DFT results

[B3LYP-D4/C-PCM with 12 explicit outer waters] aqueous [Ga(C5H5N)(H2O)5]³⁺, octahedral, singlet, ligand bound by 1 ring N; ligand, in any protonation state: pyridine: mean bond length from Ga to the ligand's ring N = 2.065 Å, mean bond length from Ga to water = 2.004 Å, number of hydrogen bonds donated to the outer waters = 10, number of hydrogen bonds accepted from the outer waters = 1
[B3LYP-D4/C-PCM with 12 explicit outer waters] [Ga(C3H4N2)2(H2O)4]³⁺(aq), octahedral, singlet, ligand bound by 2 ring N, protonated at ring N ×2; ligand, in any protonation state: pyrazole: mean bond length from Ga to the ligand's ring N = 2.038 Å, mean bond length from Ga to water = 2.008 Å, number of hydrogen bonds donated to the outer waters = 8, number of hydrogen bonds accepted from the outer waters = 1
[B3LYP-D4/C-PCM with 12 explicit outer waters] [Ga(C2H3N3)2(H2O)4]³⁺(aq), octahedral, singlet, ligand bound by 2 ring N, protonated at ring N ×2; ligand, in any protonation state: 1,2,4-triazole (remark: a structure keeps a stray imaginary mode): mean bond length from Ga to the ligand's ring N = 2.047 Å, mean bond length from Ga to water = 2.009 Å, number of hydrogen bonds donated to the outer waters = 7, number of hydrogen bonds accepted from the outer waters = 2
[B3LYP-D4/C-PCM with 12 explicit outer waters] aqueous [Ga(C2H4N4)(H2O)5]³⁺, octahedral, singlet, ligand bound by 1 ring N, protonated at ring N; ligand, in any protonation state: 3-amino-1,2,4-triazole: mean bond length from Ga to the ligand's ring N = 2.035 Å, mean bond length from Ga to water = 2.009 Å, number of hydrogen bonds donated to the outer waters = 11, number of hydrogen bonds accepted from the outer waters = 1